## a-Al2O3 with a surface OH coverage of 7.2 per nm², reaction SiCl4 → SiCl3* + Cl* (with one of the surface's OH pulled off it and onto the Si in the product's settled form, so that the unit has no bond to the surface), 1.11 nm² cell
r2SCAN+rVV10 results
remark: one patch of a glass that a learned potential made; other bonds change too; the slab has a lower form
Bader net atomic charge of the reacting Al at the saddle point: 2.60 e
Bader net atomic charge of the reacting O at the saddle point: -1.52 e
Bader net atomic charge of the reacting Si at the saddle point: 3.08 e
Bader net atomic charge of the reacting Cl at the saddle point: -0.75 e

## bare NiAl(110), reaction HfCp(NMe2)3 → Hf(C5H5)(NMe2)2* + NMe2* (HfCp(NMe2)3 = (cyclopentadienyl)tris(dimethylamido)hafnium), 0.92 nm² cell
r2SCAN+rVV10 results
remark: crowded by its periodic images; the saddle may be that of another motion
Bader net atomic charge of the reacting Al at the saddle point: 1.89 e
Bader net atomic charge of the reacting Hf at the saddle point: 2.16 e
Bader net atomic charge of the reacting N at the saddle point: -1.38 e